Calculated properties

When Nb3Mo2Ru (space group P4/mmm) is calculated with PET-OMAD-S (machine-learned potential), the cell volume per atom is 16 Å³ per atom.
When cubic Al1 Ca2 O6 Ta1 (space group Fm3̄m, #225) is calculated with DFT (PBEsol), the computed band-gap energy is 3.6 eV.
We ran DFT (PBEsol) on hexagonal Cu3 Sn1 (space group P6₃/mmc, #194) (+2% biaxial strain parallel to (0001)) (remark: without LO-TO splitting) and found that its highest-frequency Γ mode without LO–TO splitting is 232 1/cm.
When tetragonal In2 Li1 P1 S2 (space group I4̄m2, #119) is calculated with vdW-DF-cx, the hole conductivity effective mass (directional harmonic mean) is 0.371 mₑ.
When tetragonal Al2 In1 P2 Sb1 (space group I4̄m2, #119) is calculated with DFT (PBEsol), the minimum optical phonon frequency ω_min at the Γ point (imaginary modes negative) is 66.26 1/cm.
We ran MACE-MPA-0 (machine-learned potential) on rhombohedral Se3 Si1 Sn1 (space group R3̄, #148) and found that its incompressibility is 52 GPa.
We ran DFT (PBEsol) on AgInGa4Te4Se4 (space group P-42m) and found that its cell volume per atom is 28 Å³ per atom.
When LuAlNb2O8 (space group Cm) is calculated with r2SCAN+D3(BJ) (remark: doubtful: it includes the strain energy of another functional's geometry), the E_f is -3.2 eV per atom.
We ran SCAN0 on rhombohedral Al2 N5 Sc3 (space group R3̄m, #166) and found that its computed band-gap energy is 2.6 eV.
When CaMoB4 (space group P6/mmm) is calculated with DFT (PBEsol), the cell volume per atom is 10 Å³ per atom.
When triclinic Al1 Cl5 H2 (space group P1, #1) is calculated with DFT-LDA, the electron effective mass m* is 0.44 mₑ.
We ran hybrid DFT (HSE06) on Li3PS4 (space group I-42m) and found that its computed direct gap Eg,dir is 4.031 eV.